DFT results

At the LAK on r2SCAN geometries level, an O atom (bonded to 1 In, 1 Ga and 2 Zn at 1.87 to 2.38 Å) in amorphous InGaZnO4 (defect-free, quenched sample 7) (remark: such values missed their lab check; a learned potential made the glass) shows an oxygen-17 quadrupolar coupling C_Q of 3.95 MHz.
At the r2SCAN + T-matrix and Boltzmann transport level, the N interstitial in zinc-blende GeSi (F4̄3m, #216) (ordered cell, defect charge -1, defect density 1e20 cm⁻³, scattering by free carriers not included) (remark: this method missed its lab check on dopants that give free carriers; the real, disordered material conducts heat much less well) shows an average rate of phonon scattering by defects at 0.5 THz from bond-stiffness changes alone of 0.019 ns⁻¹, an average rate of phonon scattering by defects at 1 THz from bond-stiffness changes alone of 0.34 ns⁻¹, an average rate of phonon scattering by defects at 1.5 THz from bond-stiffness changes alone of 2.4 ns⁻¹, an average rate of phonon scattering by defects at 2 THz from bond-stiffness changes alone of 18 ns⁻¹, an average rate of phonon scattering by defects at 3 THz from bond-stiffness changes alone of 68 ns⁻¹ and an average rate of phonon scattering by defects at 4 THz from bond-stiffness changes alone of 55 ns⁻¹.
At the scalar-relativistic r2SCAN level, the Al + S system (two neutral atoms in free space) (lowest-lying state found, measured from the free-atom dissociation limit) (remark: not checked against measurements) shows a V(r = 1.5 Å) of 2.692 eV, a V(r = 1.6 Å) of -0.495 eV and a V(r = 1.8 Å) of -3.647 eV.
According to DFT (PBEsol), W–vacancy pair on the Al sublattice in hexagonal Al₅W (P6₃22, #182) (remark: not checked against measurements) has an E_bind (positive = bound) for Al vacancy and W on Al's site of 0.23 eV.
According to DFT (PBEsol), Be-doped m-HfO₂ (P21/c), 6.25 cat% Be, with 3.12% compensating O vacancies (cell and ions relaxed to zero stress, single Hf₃₀Be₂O₆₂ SQS cell) (remark: not checked against measurements) has a shortest pseudocubic lattice parameter of 5.109 Å, an intermediate pseudocubic lattice parameter of 5.139 Å and a length of the longest pseudocubic cell edge of 5.293 Å.
At the HSE06-D3//r2SCAN+rVV10 level, SiMe3Cl adsorbed on bare Si(100), with buckled dimers (p(2×2)) (coverage 0.85 per nm², reacted: split into SiC3H9 (on Si) and Cl (on Si), 1 Si-Cl bond opened) (remark: the same calculation in r2SCAN+rVV10 missed its lab check; other products may be lower) shows a reactive adsorption energy E_ads vs. gas-phase adsorbate (more negative = stronger binding) of -2.53 eV.
According to LAK on r2SCAN geometries, an O atom (neighbours Zn at 1.90 Å (which has 4 O), Zn at 1.92 Å (4 O), Zn at 2.01 Å (4 O), In at 2.36 Å (6 O); H at 2.27 Å; 2.27 Å from the defect) at interstitial H (charge -1; as H on metal; nearest metals Zn at 1.6 Å, Zn at 1.7 Å, In at 2.7 Å, Zn at 2.7 Å and In at 2.8 Å) in amorphous ternary oxide containing indium and zinc in a mole ratio of 1 to 3 (remark: such values missed their lab check; a learned potential made the glass; usually not the lowest form at this charge) has an oxygen-17 quadrupolar coupling C_Q of 3.08 MHz and an electric field gradient asymmetry parameter of 0.37.
According to r2SCAN+rVV10, one Kr atom in AlN (amorphous) (min.-energy site, 1 cell, d(center–nearest atom) = 1.98 Å in pristine glass, min. contact d(Kr···N) = 2.63 Å) (remark: not checked against measurements; a learned potential made the glass; bonds of the glass change) has an E_sol (vs. free gas, < 0 if bound) of 3.23 eV and a zero-point energy correction to the solution energy of 0.03 eV.
According to DD-RSH-CAM, Al on Ge's site in α-quartz GeO2 (P3121) (remark: the host's gap may be too wide; this method missed its lab check) has an acceptor ionization energy (0/−1) of 3.50 eV and a (0/−1) charge transition level below the CBM of 5.17 eV.
According to optB86b-vdW on r2SCAN geometries, Ag diffusion via vacancies in trigonal tantalum heminitride (Ta₂N) (P3̄1m, #162) (substitutional on the Ta site, paired with a Ta vacancy, chemical potentials limited by the elemental phases or spontaneous vacancy formation, competing compounds neglected) (remark: the same calculation in r2SCAN missed its lab check; diffusion in real samples may be far faster) has an Ea for diffusion, equilibrium cv, Ta-rich of 6.19 eV and an Ea for diffusion, equilibrium cv, N-rich of 4.64 eV.
At the r2SCAN+rVV10 level, TiF₄ adsorbed on a bare NiAl(110) slab (adsorbed without dissociation, 1.08/nm²) shows a length of the shortest adsorbate-to-surface Ti-Ni bond of 2.24 Å, a length of the shortest adsorbate-to-surface F-Al bond of 1.84 Å and a maximum change in Ti–F bond length upon adsorption of 0.250 Å.
According to LAK + Boltzmann transport with a constant mean free path, hexagonal BSn₃Zr₅ (P6₃/mcm, #193) (after r2SCAN structural relaxation) (remark: the same calculation in r2SCAN missed its lab check; the mean Hall coefficient's sign depends on the scattering that is assumed; so anisotropic that a polycrystal's value can lie far from the mean) has an ordinary low-field Hall coefficient RH for B ∥ a at 295 K (negative for electrons) of -2.67 ×10⁻¹⁰ m³/C, a 295 K low-field ordinary Hall coefficient (B along c, electrons negative, holes positive) of -1.11 ×10⁻¹⁰ m³/C and an orientation-averaged normal Hall coefficient at 295 K (low field, negative for n-type conduction) of -2.15 ×10⁻¹⁰ m³/C.
According to r2SCAN meta-GGA, B segregant at the N-terminated Rh(111)/TiN(111) coincidence interface (lowest-energy site, one solute atom per 1.00 nm², 16:13 surface unit cell match, twist angle 13.9°, TiN strain -0.4% and -0.4%) (remark: an idealized interface, with no sites tried inside the TiN) has a shortest B–Rh interatomic distance involving the solute of 2.03 Å, a B solute charge from Bader analysis of 0.33 e and a site volume of the B solute from Voronoi tessellation of 8.4 Å3.
According to DD-RSH-CAM, vanadium replacing Si in alpha-trisilicon tetranitride (substitutional on Wyckoff letter c (multiplicity 6), nitrogen coordination number 4, mean neighbour distance 1.74 Å) (remark: a charge may not be stable; the carriers may be the host's own; this method missed its lab check) has a minimum stable charge state of -4 e.
At the RPBE//rev-vdW-DF2 level, MoCl₄* dissociation to MoCl₃* + Cl* on Zn/Mo(110) with 14.3 Zn atoms/nm² (periodic surface cell of 1.12 square nanometres) shows an energy barrier for the surface reaction from the adsorbed initial state of 0.61 eV, an ETS − E(gas-phase reactant) of 0.03 eV and a ΔEa,app (covered − clean), with gas-phase reference states of 3.46 eV.
At the scalar-relativistic r2SCAN level, an isolated pair of neutral Ca and Br atoms (lowest electronic state found, positive if the Br end is positive) shows a dipole moment with the atoms 1.2 Å apart of 0.71 D, a dipole moment with the atoms 1.3 Å apart of 0.56 D, a dipole moment with the atoms 1.4 Å apart of -0.61 D, a dipole moment with the atoms 1.5 Å apart of -1.77 D, a dipole moment with the atoms 1.6 Å apart of -2.10 D and a dipole moment with the atoms 1.8 Å apart of -2.05 D.
At the r2SCAN on r2SCAN+rVV10 geometries level, a B atom (in B2H5; bonded to 3 H and B, and to 3 Co of the surface; one of 2 alike) of reacted B2H6 (split into B2H5 (on Co) and H (on Co)) on clean Co(0001) (at a coverage of 1.19/nm²) (remark: other products may be lower) shows an initial-state Bader charge of B (no core hole) of 1.16 e, a QTAIM charge of B in the presence of the core hole, including the hole's charge of -0.49 e, a screening electrons gained by the adsorbate with the core hole (Bader count, which overstates charge transfer) of 0.92 and a spread of the B 1s initial-state shifts across like atoms (highest minus lowest) of 0.08 eV.
According to ωB97M-V//ωB97X-D3(BJ), the gas-phase dissociative electron attachment e⁻ + iPr-amd → (CH3)2CHNC(CH3)NC(CH3)2⁻ + H (parent molecule: the neutral radical of the N,N'-diisopropylacetamidinato ligand) (remark: not checked against measurements) has a thermodynamic threshold energy at 0 K of 1.65 eV.
At the ωB97M-V//ωB97X-D3(BJ) level, dissociative ionization of gaseous CI by electron impact to form C⁺ + I + 2 e⁻ (remark: not checked against measurements) shows a thermodynamic threshold energy at 0 K of 13.86 eV.
At the DFT (PBEsol) level, SrSnO₃ crystallized in a perovskite lattice (Pnma, relaxed to zero stress, pseudocubic a ≤ b ≤ c, monodomain, T = 0 K, strain held fixed) (remark: not checked against measurements) shows a ΔD/(ε0 ΔE) along a between E = ±1 MV/cm of 18.0, an induced polarization P_ind (1 MV/cm, E ∥ a) of 1.51 μC/cm² and an ESD at 1 MV/cm along a of 0.76 J/cm³.
According to a collision-limit estimate on ωB97M-V//PBE0-D3(BJ), the gas-phase reaction Ta(OMe)5 → Ta(OMe)4 + OMe (remark: not checked against measurements) has an upper bound on log10(k∞/s⁻¹) at 200 °C of -26.8, an upper bound on log10(k∞/s⁻¹) at 300 °C of -18.8 and an upper bound on log10(k∞/s⁻¹) at 400 °C of -13.2.
According to r2SCAN meta-GGA, an O atom (bonded to 1 In and 2 Zn; to 1 In and 3 Zn without the defect; 2.89 Å from the defect) at interstitial H (charge +1; as a hydroxyl; nearest metals In at 2.6 Å, In at 2.6 Å, Zn at 2.7 Å, Zn at 2.8 Å and Zn at 3.0 Å) in amorphous ternary oxide containing indium and zinc in a mole ratio of 2 to 1 (remark: not checked against measurements; a learned potential made the glass; includes a lasting rearrangement of the glass; without the cell's charged background, about 0.2 eV higher per unit of positive charge; with the core hole its sign may differ) has an initial-state O 1s binding energy relative to the average for oxygen in the defect-free film of -0.44 eV and an initial-state chemical shift of the O 1s XPS binding energy from the same atom's defect-free value of -0.51 eV.
According to DFT-LDA, wurtzite GaN with Yb on 4.17% of the cation sites (stress-free, one quasi-random Ga46Yb2N48 cell) (remark: not checked against measurements) has a kt^2 of 2.2 %.
At the DFT-LDA level, polar orthorhombic (Pca21) ZrO2 with Ga on 6.25% of the cation sites and compensating vacancies on 1.56% of the O sites (stress-free, one quasi-random Zr30Ga2O63 cell, single domain, axis 1 the long one and 3 along the polarization as counted from fluorite) (remark: not checked against measurements) shows a piezoelectric tensor component e33 of -1.40 C/m², a piezoelectric tensor component e31 of -0.41 C/m², a piezoelectric tensor component e32 of -1.72 C/m², a piezoelectric tensor component e15 of -0.09 C/m² and a piezoelectric tensor component e24 of 1.10 C/m².